DFT results

anti-ThCr2Si2-type La₂BiO₂, rhenium on the bismuth site, 1 out of 5 by PBEsol => substitution energy 6.34 eV
ScNbCo₄ in No. 216, zinc on the cobalt site, 1 out of 16 by SOGGA11 (remark: doubtful: it includes the strain energy of another functional's geometry) => substitution energy 0.32 eV
InGa4Al3P8 in P-42m, Sb substituting for P (next to 1 Al, 2 Ga and 1 In), 1 in 16 by HSE06 (remark: doubtful: it includes the strain energy of another functional's geometry) => substitution energy 1.11 eV
calcium tungstate in No. 15, tantalum on the calcium site, 1 out of 4 by r2SCAN (remark: doubtful) => substitution energy 5.37 eV
potassium metathioborate in No. 167, cesium on the potassium site, 1 out of 6 by HSE06 => substitution energy 0.01 eV
Ta₂WSnS₈ in No. 1, nitrogen on the sulfur site (site 4 of 8), 1 out of 16 by rVV10 => substitution energy 0.97 eV
InGa₃As₄ in No. 156, lead on the indium site, 1 out of 4 by PBEsol+D3 (remark: doubtful: it includes the strain energy of another functional's geometry) => substitution energy 1.20 eV
laitakarite (Bi₄Se₃) in No. 166, silicon on the bismuth site (3-fold site), 1 out of 16 by rVV10 => substitution energy 1.25 eV
Ti3TaC2 in P63/mmc, P substituting for C, 1 in 16 by r2SCAN => substitution energy 1.37 eV
copper cadmium tin sulfide in No. 31, phosphorus on the sulfur site (site 1 of 3), 1 out of 16 by SevenNet-l3i5 (machine-learned potential) => substitution energy 0.99 eV
LaPtGeSi in No. 11, lead on the germanium site, 1 out of 8 by PBEsol => substitution energy 1.10 eV
Ga₂B₄As₃Sb₃ in No. 156, beryllium on the boron site (site 3 of 4), 1 out of 12 by r2SCAN (remark: doubtful) => substitution energy -0.12 eV
wurtzite InP in P63mc, Ge substituting for P, 1 in 18 by SevenNet-l3i5 (machine-learned potential) => substitution energy 0.78 eV
Fr2KFeF6 in Fm-3m, Ag substituting for K, 1 in 4 by PBEsol => substitution energy 4.07 eV
ZrRh₂Cu in No. 123, zinc on the copper site, 1 out of 8 by optPBE-vdW (remark: doubtful: it includes the strain energy of another functional's geometry) => substitution energy -0.75 eV
infinite-layer CaCuO₂, silicon on the copper site, 1 out of 8 by MS-PBEl (remark: doubtful: it includes the strain energy of another functional's geometry) => substitution energy -4.52 eV
Nb₂In in No. 139, chromium on the niobium site, 1 out of 18 by r2SCAN+rVV10 => substitution energy 0.93 eV
Ti2GaC MAX phase in P63/mmc, Tl substituting for Ga, 1 in 8 by r2SCAN => substitution energy 0.84 eV
Pu2Ir in P31m, Al substituting for Ir (site 2 of 2), 1 in 9 by PET-OMat-S (machine-learned potential) => substitution energy 1.59 eV
BeZnS₂ in No. 33, copper on the zinc site, 1 out of 8 by MACE-MPA-0 (machine-learned potential) => substitution energy 1.38 eV
Hf₃CrAl₂C₂ in No. 156, silicon on the carbon site (next to 3 Cr and 3 Hf), 1 out of 8 by SevenNet-0 (machine-learned potential) => substitution energy 0.02 eV
KInBr3 in P-3, Rb substituting for K (9-fold site), 1 in 8 by HSE06 => substitution energy -0.10 eV
MgAg2TiS4 in I-4, Br substituting for S, 1 in 16 by SevenNet-0 (machine-learned potential) => substitution energy -0.43 eV
yttrium scandate in No. 146, titanium on the scandium site (site 2 of 2), 1 out of 8 by r2SCAN => substitution energy 2.05 eV